Simulation summary

With PBEsol, we obtain for ZrNbCAs (P-3m1) (+1.2% biaxial strain in the (10-10) plane) a density of states within about 0.4 eV of the Fermi energy of 0.385 states/eV per atom, a strain energy Es of 3.588 meV/atom and a half-trace of the in-plane stress tensor (compression negative) of 3.504 GPa.

Calculations on Al₂Ru₆Ni₃Ir (P3m1) with LDA yield a density of states within about 0.4 eV of the Fermi energy of 1.256 states/eV per atom.

Calculations on C₆H₁₀Te₆ (C2) (under an applied pressure of 6 GPa) with r²SCAN+D3(BJ) yield a density of states within about 0.4 eV of the Fermi energy of 0.149 states/eV per atom.

Calculations on Mn2IrO4 (Imma) (Imma order with 62% unlike pairs) with v2-sregTM (remark: not the ground state) yield a density of states within about 0.4 eV of the Fermi energy of 0.540 states/eV per atom, a spin polarisation in the vicinity of the Fermi level of -31.62 % and a largest atomic spin magnetic moment of 4.318 μ_B.

Calculations on Pt₉Zr₂Mg (P4/mmm) ((110) biaxial strain, ε = -1%) with PBEsol yield a density of states within about 0.4 eV of the Fermi energy of 0.508 states/eV per atom, a strain energy Es of 4.024 meV/atom and a half-trace of the in-plane stress tensor (compression negative) of -4.226 GPa.

With PBEsol, we obtain for Si3C2Sn (P3m1) (at 12 GPa) a density of states within about 0.4 eV of the Fermi energy of 0.178 states/eV per atom.

Calculations on AgIr₃Ti₈ (P4/mmm) with HSE06 yield a density of states within about 0.4 eV of the Fermi energy of 0.343 states/eV per atom.

Calculations on Al₃Cu₅Pt₄ (P3m1) with HISS+SOC yield a density of states within about 0.4 eV of the Fermi energy of 0.252 states/eV per atom.